Relaxed structures from a DFT study of interstitial Co in GaAlAs2 (P-4m2)

They can include metastable forms and reference structures, such as a clean host or a free molecule. Learned potentials proposed many of the starting structures, and made any amorphous part.

A periodic cell (Al12As24CoGa12, charge +3, net moment 2 μB), relaxed in DD-RSH-CAM with forces of up to 0.16 eV/Å left:
49
Lattice="-4.0142 -8.0284 -5.6691 4.0142 -8.0284 5.6691 -8.0284 4.0142 5.6691" pbc="T T T"
Co -4.021 -8.039 -2.905
Al -6.052 -5.979 -2.862
As -2.012 -12.097 -1.455
As -2.011 -4.006 -1.455
As -6.047 -8.05 -1.409
As -1.947 -8.057 -1.423
As -5.993 -4.013 -1.43
Ga -7.999 -4.029 -0.036
Ga -3.994 -4.035 -0.021
Ga -3.976 -8.06 0.068
As 0.018 -14.007 1.362
As -3.991 -10.085 1.429
As 0.012 -10.057 1.424
As -7.981 -6.024 1.409
As -3.988 -6.029 1.42
As 0.01 -6.045 1.426
As 0.02 -2.086 1.365
As -7.989 -2.031 1.397
As -4.002 -2.022 1.393
Al -6.002 -10.054 2.801
Al -1.99 -10.05 2.818
Al -9.972 -6.106 2.796
Al -5.987 -6.05 2.814
Al -1.994 -6.057 2.819
Al -2.04 -2.091 2.816
Al -9.969 -1.972 2.795
Al -5.994 -2.035 2.798
As -5.969 -12.061 4.2
As -5.975 -8.058 4.215
As -1.99 -8.056 4.227
As 2.005 -8.051 4.2
As -1.986 -4.066 4.237
As -5.981 -4.038 4.202
As -5.996 -0.011 4.183
Ga -8.005 -7.924 5.536
Ga -8.009 -0.146 5.544
Ga 0.014 -8.052 5.625
Ga -3.983 -8.045 5.644
Ga -3.991 -4.045 5.637
Ga 0.014 -4.04 5.645
Ga -7.895 -4.034 5.694
Ga -4.101 -0.021 5.712
As 0.011 -6.052 7.06
As -3.988 -6.043 7.069
As -3.984 -2.046 7.074
Al -5.984 -6.031 8.452
Al -1.987 -6.028 8.453
Al -5.988 -2.041 8.454
Ga -3.986 -4.04 11.192

A periodic cell (Al12As24CoGa12, charge -2, atomic moments summing to 0.9 μB), relaxed in r2SCAN:
49
Lattice="-4.0142 -8.0284 -5.6691 4.0142 -8.0284 5.6691 -8.0284 4.0142 5.6691" pbc="T T T"
Al -2.091 -10.018 -2.864
Al -6.093 -6.018 -2.906
Al -2.056 -6.016 -2.865
As -6.037 -8.021 -1.568
As -2.061 -12.046 -1.47
As -2.046 -4.014 -1.455
As -2.007 -8.016 -1.434
As -6.092 -4.045 -1.441
Ga -4.043 -8.013 -0.12
Ga -4.077 -4.012 -0.058
Ga -0.051 -12.032 -0.035
Ga -0.003 -8.013 0
Ga -8.115 -3.997 -0.015
Ga -7.007 -8.028 0.728
As -0.055 -14.039 1.384
As -4.017 -10.137 1.443
As -0.039 -10.03 1.41
As -0.059 -5.996 1.393
As -8.146 -5.938 1.421
As -8.068 -2.013 1.413
As -4.115 -2.027 1.396
As -0.07 -2.044 1.37
As -4.039 -5.897 1.463
Co -5.012 -8.025 1.973
Al -2.039 -10.062 2.836
Al -6.116 -10.036 2.781
Al 1.97 -10.032 2.817
Al -6.129 -6.013 2.793
Al -2.042 -5.981 2.826
Al 1.937 -6.044 2.812
Al -2.079 -2.003 2.756
Al -6.094 -1.939 2.883
As -6.075 -12.034 4.216
As -2.077 -8.023 4.214
As 1.943 -8.035 4.246
As -6.058 -4.015 4.224
As -2.069 -3.974 4.227
As -6.045 -8.027 4.274
As -5.895 -0.005 4.318
Ga -0.067 -4.021 5.623
Ga -7.977 -0.008 5.554
Ga -4.067 -8.026 5.7
Ga -0.067 -8.043 5.665
Ga 3.978 -8.04 5.653
Ga -4.082 -4.037 5.658
As -4.045 -6.014 7.091
As -0.091 -6.02 7.058
As -4.127 -2.099 7.09
Al -2.068 -6.091 8.557

A periodic cell (Al12As24CoGa12, charge +1, net moment 2 μB), relaxed in DD-RSH-CAM:
49
Lattice="-4.0142 -8.0284 -5.6691 4.0142 -8.0284 5.6691 -8.0284 4.0142 5.6691" pbc="T T T"
Al -2.005 -6.034 -2.832
Al -6.007 -5.933 -2.767
As -2.011 -12.032 -1.45
As -6.016 -8.029 -1.449
As -1.99 -8.03 -1.438
As -6.005 -3.953 -1.394
As -2.009 -4.023 -1.441
Ga -3.985 -12.044 -0.002
Ga -3.99 -8.025 -0.021
Ga -8.016 -4.01 0.027
Ga -3.981 -4.011 0.011
Ga -0.013 -4.021 -0.009
As -0.005 -14.056 1.416
As -4.01 -10.031 1.405
As 0.017 -10.039 1.413
As -8.029 -6.028 1.42
As -4.022 -6.027 1.411
As 0.008 -6.021 1.42
As -8.027 -2.003 1.433
As -3.994 -1.993 1.434
As -0.012 -2.002 1.418
Co -1.987 0.002 1.409
Al -6.015 -10.011 2.808
Al -1.999 -10.031 2.796
Al -10.034 -6.008 2.827
Al -6.023 -6.021 2.83
Al -2.009 -6.024 2.798
Al -6.019 -1.996 2.843
Al -1.998 -2.098 2.905
As -5.947 -12.043 4.179
As -6.029 -8.028 4.23
As -2.074 -8.031 4.196
As 2.01 -8.027 4.226
As -6.015 -4.012 4.223
As -6.029 -0.001 4.245
As -2.005 -4.077 4.277
Ga -7.92 -12.044 5.579
Ga -8.04 -8.024 5.648
Ga -0.092 -8.031 5.585
Ga -4.046 -8.029 5.68
Ga -8.013 -4.011 5.662
Ga -4.034 -4.019 5.679
Ga -4.024 0 5.659
As -4.012 -6.023 7.098
As 0.028 -6.034 7.093
As -4.014 -2.005 7.085
Al -1.998 -6.053 8.489
Al -6.016 -6.036 8.503
Al -6.017 -1.991 8.496

A periodic cell (Al12As24CoGa12, atomic moments summing to 1.1 μB), relaxed in r2SCAN:
49
Lattice="-4.0142 -8.0284 -5.6691 4.0142 -8.0284 5.6691 -8.0284 4.0142 5.6691" pbc="T T T"
Ga -3.998 -8.026 -5.641
Al -2.006 -10.029 -2.824
Al -6.033 -6.013 -2.828
Al -2.015 -6.004 -2.819
As -1.987 -12.038 -1.42
As -6.037 -8.022 -1.426
As -2.021 -8.02 -1.425
As -6.03 -4.007 -1.419
As -2.024 -4.007 -1.404
Ga -3.984 -12.028 -0.001
Ga -0.002 -12.045 0.019
Ga -8.019 -8.006 0.019
Ga -4.03 -8.014 -0.009
Ga -0.015 -8.023 -0.002
Ga -8.012 -4.012 0.028
Ga -4.031 -4.028 0.011
Ga 0 -3.996 0.01
As -0.004 -14.044 1.436
As -4.031 -10.016 1.416
As -0.035 -10.028 1.425
As -8.019 -6.012 1.445
As -4.015 -6.027 1.428
As 0.034 -6.013 1.4
As -4.032 -2.015 1.425
As -0.01 -2.004 1.448
As -8.017 -2.011 1.451
Al -2.049 -10.029 2.832
Al -1.965 -6.014 2.785
Al 2.017 -6.023 2.849
Al -2.042 -1.999 2.831
Al -6.011 -10.036 2.858
Al 1.937 -10.028 2.866
Al -6.009 -6.016 2.859
Al -6.014 -1.987 2.864
As -1.938 -8.03 4.221
As -1.948 -3.998 4.218
As -6.003 -12.027 4.283
As -6.035 -8.031 4.261
As 2.028 -8.023 4.268
As -6.04 -4.001 4.253
As -6.009 0.011 4.272
Co -3.003 -6.006 5.082
Ga -4.052 -8.068 5.712
Ga 0.034 -8.029 5.686
Ga -4.064 -3.966 5.729
As -0.019 -6.008 7.094
As -3.994 -1.981 7.112
As -4.05 -6.02 7.236
Al -1.999 -6.007 8.557
